Computed values

compound	system	theory	remark	transition level above valence band of amorphous Al2O3 (0/-1) [eV]
interstitial H near the interface of amorphous Al2O3 on amorphous SiO2	2.6 Å into the amorphous Al2O3 from interface 1, bonded to 1 O at charge +1, bonded to 2 Al at charge -1	TASK	one site in one model; a metastable level in HSE06; includes a wider rearrangement of the stack; the H stays a proton, with its electrons on the stack's own atoms; its depth differs with its charge; the same calculation in HSE06 missed its lab check	1.03